Within DFT-r2SCAN, an O atom (bonded to 1 In and 3 Zn; 3.37 Å from the defect) at interstitial H (charge -1; as a hydroxyl; nearest metals Zn at 2.5 Å, Zn at 2.6 Å, Zn at 2.6 Å, Zn at 2.7 Å and In at 2.7 Å) in amorphous ternary oxide containing indium and zinc in a mole ratio of 1 to 5 (remark: not checked against measurements; a learned potential made the glass; it may ionize in a larger cell; metals trap two of the electrons, and in HSE06 such forms are almost never as stable as charge +1; includes a lasting rearrangement of the glass; without the cell's charged background, about 0.2 eV higher per unit of positive charge; with the core hole its sign may differ) is found to have an initial-state O 1s binding-energy shift (relative to its element's mean in the defect-free film) of -0.20 eV and an initial-state O 1s binding-energy shift (relative to the same atom without the defect) of -0.52 eV.
A W–Si defect pair (WHf–SiHf) in baddeleyite-type hafnia (charge -1, spin 1/2, about C1 symmetry, nucleus: O with 2 Hf at 2.03 to 2.09 Å and 1 W at 2.09 Å, 2.09 Å from the atom with the most spin) was studied in DFT-HSE06 (remark: may be spin-contaminated), where its principal ¹⁷O hyperfine value (smallest in size) equals -6.00 MHz, its principal ¹⁷O hyperfine value (middle in size) equals 6.03 MHz, its principal ¹⁷O hyperfine value (largest in size) equals 13.6 MHz and its core-polarization part of the isotropic ¹⁷O hyperfine coupling equals 4.15 MHz.
Within DFT-r2SCAN, Fe on Ti's site in Ti2N [P42/mnm] is found to have a magnetic moment of Fe of 2.69 μB, a relaxation volume of -2.8 Å³ and a shortest Fe-N distance of 2.02 Å.
Within DFT-r2SCAN, an O atom (bonded to 1 In and 2 Ga; 2.58 Å from the defect) at an O vacancy (charge +2; the missing O was bonded to 2 In and 1 Ga; nearest metals In at 2.2 Å, In at 2.3 Å, Ga at 2.8 Å, Ga at 3.3 Å and Ga at 3.5 Å) in amorphous In-Ga oxide (In:Ga = 1:2) (remark: not checked against measurements; a learned potential made the glass; includes a lasting rearrangement of the glass; without the cell's charged background, about 0.2 eV higher per unit of positive charge; with the core hole its sign may differ) is found to have an initial-state O 1s binding-energy shift (relative to its element's mean in the defect-free film) of 0.94 eV and an initial-state O 1s binding-energy shift (relative to the same atom without the defect) of 0.59 eV.
the Al(N,N'-dimethylacetamidinate)(CH3)2 fragment on Al/Ir-terminated IrAl(110) (Me-amd: N,N'-dimethylacetamidinate) was studied in r2SCAN+rVV10//rev-vdW-DF2 (remark: the same calculation in rev-vdW-DF2 missed its lab check on binding energies), where its harmonic free energy of adsorption at 10 Pa (300 °C) equals -0.19 eV and its harmonic free energy of adsorption at 10 Pa (400 °C) equals 0.15 eV.
The reaction Zn(Me2amd)* + Cl* + H(Me2amd)(g) → Zn(Me2amd)2* + HCl(g) (Me2amd = N,N'-dimethylacetamidinate) at a top Zn atom (originally bonded to 4 Cl) on δ-ZnCl2(100) (1.82 nm² cell) was studied in RPBE//r2SCAN+rVV10 (remark: not checked against measurements; a state may be metastable), where its reaction energy of the ligand's uptake equals 1.61 eV.
Within r2SCAN molecular dynamics, one impact of a neutral 15 eV Ar atom on adsorbate-free amorphous Al2O3 (incident along the normal, on a line that passes 0.79 Å from O 0.6 Å below the top and 0.88 Å from Al 1.2 Å below the top, slab at 0 K, depths below the host's highest atom, negative above it) (remark: one trajectory, not a mean; a learned potential made the glass) is found to have a depth of the projectile (at 70.8 fs) of -0.55 Å, a depth of the projectile (at 93.1 fs) of -0.96 Å and a depth of the projectile (at 117.1 fs) of -1.41 Å.
Within DFT-PBEsol, polar orthorhombic (Pca21) HfO2 with Tb on 12.5% of the cation sites and compensating vacancies on 3.12% of the O sites (stress-free, one quasi-random Hf28Tb4O62 cell, lowest unconstrained path found for polarization reversal in 32 formula units) (remark: not checked against measurements; its saddle is one of uniform reversal) is found to have a switching barrier of 35.6 meV per formula unit.
Within TASK, an N dangling bond (backed by two Ga and one Al) with Se in place of the N near the interface of Al2O3 on Al0.25Ga0.75N(0001) (1.3 Å into the Al0.25Ga0.75N from interface 2, the N face, (000-1), of Al0.25Ga0.75N against Al2O3) (remark: one site in one model; shallow levels aren't counted) is found to have a stable charge across the gap of Al0.25Ga0.75N of 0.00 e.
Substitutional Cd on the Si site (CdSi) in 4H-silicon carbide (4H polytype, charge 0, spin 1, on the hexagonal site of Si, about Cs symmetry, nucleus: Cd with 4 C at 2.11 to 2.20 Å, part of the defect, 2.18 Å from the atom with the most spin) was studied in r2SCAN on HSE06 geometries (remark: the isotropic part lacks core polarization), where its isotropic ¹¹¹Cd hyperfine coupling a equals 275 MHz and its axial ¹¹¹Cd hyperfine coupling b (A∥ = a + 2b) equals 39.0 MHz.
the aqueous cleavage of the Ge-O bond of Ge(OGeH3)(OH)2-OGeH3 (a cluster model of GeO2) by H3PO4 (3 further explicit waters, etchant at 1 mol/L, associative path) was studied in ωB97M-V/SMD//B3LYP-D4 (remark: this method missed its lab check; the change with temperature is unreliable), where its Gibbs energy barrier at 80 °C (largest rise from the reactants or any minimum reached first) equals 42.7 kJ/mol, its log10 of the Eyring rate per bond in s⁻¹ (80 °C, 1 mol/L of etchant) equals 6.5, its Gibbs energy barrier at 160 °C (largest rise from the reactants or any minimum reached first) equals 61.0 kJ/mol and its log10 of the Eyring rate per bond in s⁻¹ (160 °C, 1 mol/L of etchant) equals 5.6.
gaseous Cu(acac)(PMe3) (name: (acetylacetonato)(trimethylphosphine)copper) was studied in ωB97X-D3(BJ), where its Hirshfeld charge on the Cu atom equals 0.29 e, its Hirshfeld charge on the acetylacetonato ligand equals -0.48 e and its Hirshfeld charge on the trimethylphosphine ligand equals 0.20 e.
Within DFT-PBEsol, the band of the Si-O stretch of OH bonded to Si (mixed with the bend of OH bonded to Si; motion of the slab's own bonds; the lower in wavenumber of 2 such; one mode per cell) at the reacting site after the step O-H* + HfCl4 → O-HfCl3* + HCl on (0001) surface of α-quartz SiO2 bearing 9.7 geminal silanols per nm² (1.4 nm² cell) (remark: not checked against measurements; the product may have lower forms; less sure, as it couples to atoms that were held) is found to have an infrared intensity (per cell, field normal to the surface) of 3.9 km/mol.
Within DD-RSH-CAM, Nb on Ga's site in GaAl7N8 [Cm] (an ordered alloy) (remark: less sure for a partly filled d or f shell) is found to have a transition level above valence band (+2/+1) of 3.21 eV, a transition level below conduction band (+2/+1) of 2.78 eV, a transition level above valence band (+1/0) of 4.01 eV, a transition level below conduction band (+1/0) of 1.98 eV, a transition level above valence band (0/-1) of 5.60 eV and a transition level below conduction band (0/-1) of 0.39 eV.
a neutral Tc atom interacting with a neutral Re atom in vacuum (lowest electronic state found, head-on collision, by centre-of-mass energy) was studied in scalar-relativistic PBE0 (remark: not checked against measurements), where its distance of closest approach (at 300 eV) equals 0.942 Å, its distance of closest approach (at 1000 eV) equals 0.717 Å and its distance of closest approach (at 3000 eV) equals 0.528 Å.
Within DFT-r2SCAN, an O atom (bonded to 4 In; 2.81 Å from the defect) at an O vacancy (charge 0; the missing O was bonded to 4 In; nearest metals In at 1.4 Å, In at 2.1 Å, In at 2.2 Å, In at 2.5 Å and In at 3.8 Å) in amorphous In-Ga-Zn oxide (In:Ga:Zn = 10:1:1) (remark: not checked against measurements; a learned potential made the glass; it may ionize in a larger cell; with the core hole its sign may differ) is found to have an initial-state O 1s binding-energy shift (relative to its element's mean in the defect-free film) of 0.23 eV and an initial-state O 1s binding-energy shift (relative to the same atom without the defect) of -0.07 eV.
Within r2SCAN+rVV10, a Mo vacancy near the interface of amorphous SiO2 on monolayer MoS2 (3.1 Å into the monolayer MoS2 from interface 2, at a site bonded to 6 S) (remark: one site in one model; the carrier is trapped on other atoms nearby; the same calculation in HSE06 missed its lab check) is found to have an effective correlation energy U (charge -2) of 1.06 eV.
breakdown of CCCHCO already adsorbed on rhodium (100) into CHCC* and CO* was studied in optB88-vdW//rev-vdW-DF2 (remark: not checked against measurements), where its reaction energy (each species adsorbed separately) equals -0.35 eV.
an Al vacancy near the SiO2/Al0.25Ga0.75N interface, polar faces of Al0.25Ga0.75N (0.6 Å into the Al0.25Ga0.75N from interface 1, the metal face, (0001), of Al0.25Ga0.75N against SiO2, at a site bonded to 3 N + 1 O) was studied in DFT-HSE06 (remark: one site in one model; this method missed its lab check), where its isotropic N-14 hyperfine coupling of the atom with the most spin (charge state -2) equals 33.5 MHz.
Within DFT-r2SCAN, O interstitial in amorphous In2O3 (charge -1, with O bonded to In at 2.15 Å, In at 2.23 Å, In at 2.47 Å) (remark: a learned potential made the glass) is found to have a Bader charge of that O of -0.90 e.
CHCCCH adsorbed on the Ir (100) facet was studied in detailed balance with unit sticking on optB88-vdW//rev-vdW-DF2 (remark: the same calculation in rev-vdW-DF2 missed its lab check on binding energies), where its log10 of the desorption rate constant in s⁻¹ (200 °C) equals -32.8, its log10 of the desorption rate constant in s⁻¹ (300 °C) equals -23.9 and its log10 of the desorption rate constant in s⁻¹ (400 °C) equals -17.6.
The reaction Si-CH3 + HBr → Si-Br + CH4 of one molecule with one Si-CH3 bond in porous organosilica glass (SiCOH) with Me/Si = 2/3 (simulation cell: Si27C18O45H54) (at one 1.84 Å bond picked as typical, with the attacked Si bonded to 3 O and 1 C, and the leaving C to 3 H and 1 Si at angles of 110°, 111° and 112° to the bond) was studied in transition-state theory on r2SCAN+rVV10 (remark: not checked against measurements; the glass is a bond-switching model; may be several orders of magnitude too high; no tunnelling or back reaction), where its log10 of the rate constant in s⁻¹ (once the molecule is beside the bond, 25 °C) equals -19.2 and its log10 of the rate per bond in s⁻¹ (in equilibrium with the gas at 1 bar, 25 °C) equals -20.5.
the aqueous conversion of [TeO2(H3SiO4)(OH)3]²⁻ (octahedral, singlet, ligand bound by 1 O, protonated at O ×3) to [TeO3(H3SiO4)(OH)]²⁻ (trigonal bipyramidal, singlet, ligand bound by 1 O, protonated at O ×3) (balanced by liquid water; ligand, in any protonation state: silicate) was studied in ωB97M-V/SMD//B3LYP-D4 with no outer waters (remark: not checked against measurements), where its standard Gibbs energy change at 25 °C equals 8.1 kJ/mol.
ZnO (P63mc) with Mn on 2.78% of the Zn sites (1.2×10²¹ cm⁻³) (periodic array of neutral dopants, at the undoped r2SCAN lattice, no spin-orbit coupling) was studied in LAK on r2SCAN geometries (remark: not checked against measurements; other states lie between the host-like edges), where its theoretical change in the band gap on doping (between the host-like band edges) equals 0.087 eV.